When Ba2CdCu [R3m] (on the lattice of Ba2AgCu) is calculated with HSE06 hybrid DFT, the density of states within about 0.2 eV of the Fermi energy is 0.781 states/eV per atom and the mean Fermi speed is 4.130 10⁵ m/s.
When Hf3Se2 [I4/mmm] is calculated with SCAN+rVV10, the computed electronic band gap is 0.00 eV.